Computed values

wurtzite GaN (P63mc), Ca on Ga's site next to Sn on Ga's site, charge +1, spin 1/2, about C1 symmetry, nucleus: N with 3 Ga at 1.95 to 1.99 Å and 1 Ca at 2.24 Å, with the most spin
functional: r2SCAN on HSE06 geometries
remark: in a test radical the isotropic part was over 25% off the all-electron value
isotropic ¹⁴N hyperfine coupling a: 43.8 MHz
axial ¹⁴N hyperfine coupling b (A∥ = a + 2b): 30.8 MHz

AlN, Os on the Al site (Os_Al), charge +2, spin 1/2, about Cs symmetry, nucleus: N with 1 Os at 1.88 Å and 3 Al at 1.95 to 1.98 Å, 1.88 Å from the atom with the most spin, mean of 2 alike
functional: DD-PBE0 on HSE06 geometries
isotropic ¹⁴N hyperfine coupling a: 0.17 MHz
axial ¹⁴N hyperfine coupling b (A∥ = a + 2b): 5.20 MHz
quadrupole coupling eQVzz/h of ¹⁴N: 1.48 MHz
net spin on the atom (in its Voronoi cell): 0.086 electrons

h-BN (P6_3/mmc), Si–vacancy complex (Si_B–V_B), at the measured lattice, charge -3, spin 1/2, about C1 symmetry, nucleus: N with 2 B at 1.43 Å and 1 Si at 1.80 Å, 1.8 Å from the atom with the most spin
functional: r2SCAN on HSE06 geometries
remark: in a test radical the isotropic part was over 25% off the all-electron value
isotropic ¹⁴N hyperfine coupling a: 23.3 MHz
axial ¹⁴N hyperfine coupling b (A∥ = a + 2b): 2.52 MHz